Relaxed structures from a DFT study of the gas-phase ligand exchange WH3(O)F + BH3 → WH4(O) + BH2F

They can include metastable forms and fragments. Learned potentials proposed many of the starting structures.

The reactants' complex (1 B, 1 F, 6 H, 1 O and 1 W atoms, singlet), relaxed in ωB97X-D3(BJ):
10
pbc="F F F"
W 0.715 0.114 0.448
F 0.151 0.962 2.034
H 0.909 -1.52 0.061
H -0.056 -0.455 -1.175
H 1.581 -0.861 1.528
O 2.024 0.805 -0.329
B -1.149 0.132 -0.762
H -1.375 -0.429 0.323
H -1.986 -0.061 -1.583
H -0.815 1.313 -0.545

The reactants' complex (1 B, 1 F, 6 H, 1 O and 1 W atoms, singlet), relaxed in ωB97X-V:
10
pbc="F F F"
W 0.711 0.113 0.447
F 0.144 0.96 2.031
H 0.913 -1.521 0.059
H -0.051 -0.451 -1.18
H 1.573 -0.859 1.535
O 2.022 0.809 -0.324
B -1.149 0.13 -0.766
H -1.367 -0.437 0.319
H -1.99 -0.052 -1.586
H -0.807 1.309 -0.534
